monoclinic As3 Ga1 O9 (space group No. 9)
functional: r2SCAN shifted to the HSE06 gap
lowest photon energy with direct absorption coefficient α_dir ≥ 1 μm⁻¹: 5.16 eV
calculated absorption onset energy minus bandgap: 0.55 eV
lowest photon energy with direct absorption coefficient α_dir ≥ 10 μm⁻¹: 5.79 eV
α at 589 nm (direct transitions only): 0.00 per μm
η_max of an ideal 0.5 μm thick solar cell (direct transitions only): 0.0 %

Cs2(OH)At (space group P21/m)
functional: r2SCAN+rVV10
electron effective mass m_e* at 9° from a: 0.32 mₑ
effective mass of electrons along the crystallographic b axis: 0.34 mₑ
electron m* at 9° relative to the a–b plane normal: 0.35 mₑ